PBEsol on r²SCAN+rVV10 geometries run on a shorted capacitor of polar (Pca21) Hf0.5Zr0.5O2 (111) between Pt(111) electrodes, 6 cation planes thick, ordered alloy, fcc Pt strained to fit the film, abrupt single-domain model, polarization counted from cubic fluorite, with Si in place of all the outermost cations at its top interface, at the top electrode (remark: the same calculation in r2SCAN+rVV10 missed its lab check; an electrode reconstructed; rough, as the potential in the film isn't linear; includes any change in the interface's bonding) finished: ferroelectric modulation of the electron barrier height (polarisation away from minus towards the electrode) = 1.61 eV
rev-vdW-DF2 run on the reaction SiH3CH3* → CH3* + SiH3* on Co/Si-terminated CoSi(100) precovered with 3.4 CO per nm², 1.17 nm² cell (remark: this method missed its lab check on clean surfaces' barriers) finished: activation energy from the adsorbed reactant = 1.07 eV, Ea,rev (from separately adsorbed products) = 1.24 eV, TS energy vs. gas-phase reactant = -0.34 eV
r²SCAN+rVV10 run on Ge(100)-(2×1), with one H on each dimer atom, etch step (*Ge)2GeBr2 + Br2(g) → (*Ge)GeBr3 + *GeBr (Br2 breaking the Ge-Ge back bond; once the site has reacted with 1 HBr), 1.28 nm² cell (remark: not checked against measurements) finished: energy change on forming the product from the separated reactants = -1.18 eV, ΔE_rxn (separated reactants → product, best site found) = -1.42 eV
r²SCAN+rVV10 run on α-cristobalite SiO2(101) with 4.9 single silanols per nm², reaction O-Ge(OMe)3* + H2O → O-Ge(OH)(OMe)2* + MeOH (co-reactant's ligand exchange; following O-H* + Ge(OMe)4 → O-Ge(OMe)3* + MeOH; the grafted Ge is bonded to one O of the surface), 1.63 nm² cell finished: highest occupied orbital energy E_HOMO of the unreacted slab (vacuum level at zero) = -7.39 eV, energy of the slab's lowest unoccupied state relative to the vacuum level before reaction = -1.45 eV, E_HOMO (slab, vs. vacuum, after reaction, any gas product removed) = -7.13 eV, energy of the slab's lowest unoccupied state relative to the vacuum level after reaction and removal of any gas-phase product = -1.40 eV
transition-state theory on rev-vdW-DF2 with r²SCAN+rVV10's prefactor run on a single Ga adatom on bare MgO(100) (remark: the same calculation in r2SCAN+rVV10 missed its lab check on barriers; only a scale, as the barrier is under 3 kT) finished: hopping rate per path in the easiest direction at 25 °C = 1e+11 s⁻¹, hopping rate per path in the easiest direction at 100 °C = 1.7e+11 s⁻¹, hopping rate per path in the easiest direction at 250 °C = 3.1e+11 s⁻¹, hopping rate per path in the easiest direction at 400 °C = 4.3e+11 s⁻¹
PBE0-D3(BJ)/SMD//B3LYP-D4 run on Zn-O bond cleavage in Zn(OH)(H2O)2-OGa(OH)2(H2O) (a cluster model for In, Ga, Zn or Sn oxides such as IGZO or ITO) by aqueous HF, 3 further explicit waters, etchant at 1 mol/L, a path on which the metal first binds the new group (remark: this method missed its lab check; the metal has fewer neighbors than in many solids, so may react far more easily than its film; the metal may hold too few waters; ωB97M-V's barriers on metals are below measured ones; forms with a further bridge, which can be much lower, were left out) finished: Δ‡G at 25 °C (greatest increase from the reactants or any preceding local minimum) = 32.3 kJ/mol, per-bond log10 TST rate (rate in s⁻¹) for 1 M etchant at T = 25 °C = 7.1
BEEF-vdW on rev-vdW-DF2 geometries run on bare tetragonal SrTiO3(001), SrO-ended, ordered monolayer of the sulfonic acid C6H6O3S (R-SO3H → RSO3* + H*, R = phenyl, H* on a surface anion), 3.3 molecules per nm², 1 per cell (remark: this kind of calculation missed its lab check; such changes were mostly too negative) finished: WF shift vs. uncoated substrate (flat-band vacuum-level step) = 1.03 eV
PBEsol ΔSCF on r²SCAN+rVV10 geometries run on hydroxylated α-Al2O3(0001) (15.3 bridging OH/nm²), Si atom (in a molecule with no bond to the surface; bonded to N and 3 C) of intact adsorbed trimethyl(pyrrolidino)silane, coverage 0.73 per nm² (remark: its lab check passed, but had no case like this) finished: EB(Si 2p3/2) (adsorbate-free surface E_vac = 0, calibrated to one experimental line) = 105.06 eV
r²SCAN run on amorphous mixed oxide of indium, gallium and zinc in the atomic proportions 2:1:3, O atom (bonded to 1 In and 3 Zn; 3.67 Å from the defect) at an O vacancy holding two H (charge 0; as two H on metals; the missing O was bonded to 4 In; nearest metals In at 2.2 Å, In at 2.3 Å, In at 2.4 Å, In at 2.8 Å and Zn at 3.0 Å) (remark: not checked against measurements; a learned potential made the glass; with the core hole its sign may differ) finished: initial-state O 1s core-level binding energy shift relative to the O average in the defect-free film = 0.41 eV, initial-state oxygen 1s core-electron binding energy minus that of the same atom without the defect = 0.20 eV
HSE06-D3(BJ) on r²SCAN+rVV10 geometries run on bilayer of GaSe-type Ga2SSe (Se-Ga-Ga-S from the bottom) on GaSe-type Ga2SSe (S-Ga-Ga-Se from the bottom) midway between AbbA BccB and AbbA CaaC stacking, sites lettered from the bottom, anions in capitals (remark: not checked against measurements; sensitive to the layer spacing, which this method didn't relax) finished: E − E(AbbA BccB) = 18.34 meV per unit cell
HSE06 run on baddeleyite (ZrO2), N_O-Y_Zr complex, charge -1, spin 1/2, on the O site with 4 Zr at a mean 2.21 Å, about C1 symmetry, nucleus: O with 3 Zr at 2.05 to 2.17 Å, 2.85 Å from the atom with the most spin (remark: this charge is never the stable one) finished: ¹⁷O HFC principal value Aii (lowest in magnitude) = -1.97 MHz, oxygen-17 hyperfine interaction tensor eigenvalue with the middle absolute value = -2.08 MHz, ¹⁷O A-tensor eigenvalue of largest magnitude = -16.6 MHz, core correction A1c to the ¹⁷O Fermi-contact hyperfine coupling = 3.87 MHz
HSE06 (partly with r²SCAN force constants) + T-matrix and Boltzmann transport run on wurtzite ZnO [P63mc], Pt on Zn's site, charge -1, 1 unpaired electron, Pt relaxed off the site, no free-carrier scattering, 1e20 defects/cm³ (remark: the same calculation in r2SCAN missed its lab check on dopants that give free carriers; the defect's scattering is probably a little low; leaves out scattering by the defect's spin or reorientation) finished: average inverse relaxation time for phonon-defect scattering at 1.5 THz (force-constant change ΔK only) = 19 ns⁻¹, average inverse relaxation time for phonon-defect scattering at 2 THz (force-constant change ΔK only) = 67 ns⁻¹, average inverse relaxation time for phonon-defect scattering at 3 THz (force-constant change ΔK only) = 76 ns⁻¹, average inverse relaxation time for phonon-defect scattering at 4 THz (force-constant change ΔK only) = 71 ns⁻¹
PBEsol run on barium-doped HfO2 in the polar Pca2_1 phase, Ba on 6.25% of cation sites with compensating V_O on 3.12% of O sites, (111) film at +2% biaxial strain, one quasi-random Hf30Ba2O62 cell, lowest unconstrained path found for polarization reversal in 32 formula units (remark: not checked against measurements) finished: ferroelectric switching barrier = 46.5 meV per formula unit
LC-ωPBE-D3(BJ)/SMD//B3LYP-D4 run on Si–O bond cleavage in Si(OH)F2-OSiH3 (a cluster model of SiO2) by HF in aqueous solution, 4 further explicit waters, etchant at 1 mol/L, an alternative to the lowest path found, associative path (remark: this method missed its lab check) finished: Δ‡G at 25 °C (greatest increase from the reactants or any preceding local minimum) = 44.1 kJ/mol
r²SCAN with half a core hole run on amorphous mixed oxide of indium, gallium and zinc in the atomic proportions 3:2:1, O atom (neighbours Ga at 1.82 Å (which has 4 O), Ga at 1.93 Å (4 O), In at 2.08 Å (5 O); 2.7 Å from the defect) at an O vacancy (charge +2; the missing O was bonded to 2 In and 1 Ga; nearest metals In at 2.0 Å, In at 2.4 Å, Ga at 2.6 Å, Ga at 3.0 Å and Ga at 3.4 Å), 1 eV broadening, energy scale calibrated to ZnO's measured peak (remark: not checked against measurements; a learned potential made the glass) finished: absolute height of the 1st of 2 peaks in the oxygen K-edge absorption spectrum = 1.07 Mb, O K-edge absorption cross section at the 2nd of 2 peaks = 1.25 Mb
RPBE on r²SCAN geometries run on Zn on Zr's site in amorphous Ru50Zr50, mean over sites (remark: not checked against measurements; a learned potential made the glass; only 1 site gave a value) finished: substitution energy relative to bulk Zn and bulk Zr = 1.13 eV